Calculated properties

At the HSE06 with spin-orbit coupling where it matters, at 300 K level, GaAl2P3 in Cc shows a density-of-states mass of the holes in HSE06 of 1.25 mₑ.
At the HSE06 with spin-orbit coupling where it matters, at 300 K level, monoclinic hafnium oxide in P2_1/c shows a density-of-states mass of the holes in HSE06 of 3.51 mₑ.
At the HSE06 with spin-orbit coupling where it matters, at 300 K level, Ag2SiS3 in P2_1/c shows a density-of-states mass of the holes in HSE06 of 2.73 mₑ.
According to HSE06 with spin-orbit coupling where it matters, at 300 K, zincblende zinc telluride has a density-of-states mass of the holes in HSE06 of 0.73 mₑ.
According to HSE06 with spin-orbit coupling where it matters, at 300 K, MgCdGe2P4 in I-4 has a density-of-states mass of the holes in HSE06 of 0.48 mₑ.
According to HSE06 with spin-orbit coupling where it matters, at 300 K, ZnAlAsS in Pmn2_1 has a density-of-states mass of the holes in HSE06 of 1.20 mₑ.
According to HSE06 with spin-orbit coupling where it matters, at 300 K, spinel Y2CdSe4 in Fd-3m has a density-of-states mass of the holes in HSE06 of 1.15 mₑ.
According to HSE06 with spin-orbit coupling where it matters, at 300 K, Cu2ZnSnTeSe3 in Cm has a density-of-states mass of the holes in HSE06 of 0.42 mₑ.
According to HSE06 with spin-orbit coupling where it matters, at 300 K, Ag2CuPS4 in I-4 has a density-of-states mass of the holes in HSE06 of 2.03 mₑ.
According to HSE06 with spin-orbit coupling where it matters, at 300 K, Al2GeSe in I-42d has a density-of-states mass of the holes in HSE06 of 2.15 mₑ.
At the HSE06 with spin-orbit coupling where it matters, at 300 K level, Tl2HgSnSe4 in I-42m shows a density-of-states mass of the holes in HSE06 of 0.54 mₑ.
According to HSE06 with spin-orbit coupling where it matters, at 300 K, CuCdAlS3 in Cm has a density-of-states mass of the holes in HSE06 of 2.92 mₑ.